First-principles data

| Formula | Symmetry | Case | Functional | Remark | Result |
|---|---|---|---|---|---|
| purple plague (AuAl2) | Fm-3m | Mo substituting for Au, 12.5% Mo | SCAN | - | D(E) averaged from about 0.4 eV below to about 0.4 eV above E_F 0.338 states/eV per atom |
| Ta2Sn | I4/mmm | (101) surface, 9.8 Å film | HSE06 | - | D(E) averaged from about 0.2 eV below to about 0.2 eV above E_F 0.684 states/eV per atom |
| tetragonal NbTa2TiC4 | P4mm | Sc_Ta center (site 1 of 2), 1/8 substitution | r2SCAN | doubtful | substitution energy -0.70 eV |
| Ag3Cu | P-6m2 | - | EAM (force field) | - | G_Hill 36.16 GPa; polycrystalline Young's modulus (Hill) 98.38 GPa; C11 174.6 GPa; C12 101.4 GPa; C13 80.74 GPa; C33 181.5 GPa |
| tetragonal La2AsTe | P4/mmm | Te_i× center, calculated in a cell of 32 atoms | r2SCAN | - | D(E) averaged from about 0.4 eV below to about 0.4 eV above E_F 0.391 states/eV per atom |
| Fr2AgSbCl6 | Fm-3m | neutral O interstitial, 30-atom cell | r2SCAN+D3(BJ) | - | net magnetic moment of the simulation cell (spin only) 2 μ_B; largest local spin magnetic moment μ_spin 1.651 μ_B |
| triclinic Mo3W2Nb3 | P-1 | - | HSE06 | - | theoretical band-gap energy 0.00 eV |
| orthorhombic Cr2CaB6 | Immm | - | BEEF-vdW | - | D(E) averaged from about 0.4 eV below to about 0.4 eV above E_F 0.444 states/eV per atom |
| rhombohedral InTe | R-3m | free-standing 2D crystal, 2L | r2SCAN+D3(BJ) | - | cleavage energy E_cl 0.25 J m-2 |
| rhombohedral Al4RhYGe2 | R-3m | - | PET-OMAD-S (machine-learned potential) | - | lowest zone-centre optic mode frequency (negative when imaginary) 86.85 cm^-1 |
| triclinic Sn5Ge3Si4 | P1 | v_Si× center (next to 1 Si and 3 Sn), 24-site supercell, all Δμ = 0 relative to the elemental phases | r2SCAN | doubtful | E_f 1.64 eV |
| orthorhombic AlMnSi | Pnma | v_Si× center, 24-site supercell, all Δμ = 0 relative to the elemental phases | r2SCAN | - | E_f 2.95 eV |
| monoclinic ZnCd2MgO4 | Cm | - | PBEsol | - | ΔE_f -1.51 eV/atom |
| InGa5N5As | Cm | - | r2SCAN+D3(BJ)-ATM | - | D(E) averaged from about 0.4 eV below to about 0.4 eV above E_F 0.043 states/eV per atom |
| HfRuSb | F-43m | (110) surface, 8.8 Å film | r2SCAN+SOC | - | surface energy per unit area 1.56 J m-2 |
| RuNiAl12 | Amm2 | neutral Ru interstitial, 28-atom cell, from the pure elements | OFR2 | doubtful: it includes the strain energy of another functional's geometry | E_f -0.43 eV |
| rhombohedral AlInSb2(11-20) slab | R3m | film 4.5 angstroms in thickness | PBEsol+D3 | - | theoretical band-gap energy 1.31 eV |
| In3AlPSb3 | R3m | Bi substituting for Sb (next to 1 Al and 3 In), 16.7% Bi | r2SCAN | doubtful: the average over energy may be far from the value at the Fermi level itself, and can even change the other way | D(E) averaged from about 0.4 eV below to about 0.4 eV above E_F 0.042 states/eV per atom |
| rhombohedral ZnHgCd3S5 | R3m | - | Stillinger-Weber (force field) | - | C44 32.73 GPa; Voigt-Reuss-Hill Poisson ratio ν_VRH 0.277; speed of sound (longitudinal, polycrystalline) 4.734 km s⁻¹; polycrystalline transverse sound velocity 2.631 km s⁻¹; Debye temperature Θ_D from the average sound velocity 303.4 K |
| NbPdAu7 | Imm2 | - | r2SCAN | - | volume 17.3 Å³ per atom |
| MnSeF | P3m1 | - | r2SCAN | doubtful: it includes the strain energy of another functional's geometry | ΔE_f -1.57 eV/atom |
| monoclinic TaSr2N3(001) slab | C2/c | film 6.2 angstroms in thickness | PBEsol | - | EA 2.35 eV |
| orthorhombic Nb2HfP | Cmcm | - | r2SCAN | - | D(E) averaged from about 0.4 eV below to about 0.4 eV above E_F 0.457 states/eV per atom |
| CrCo5 | Cm | (010) surface, 6.2 Å film | optB88-vdW | doubtful: the cells may be in different spin or electronic states, so their differences needn't come from the stated change | net magnetic moment μ 1.12 μB per atom |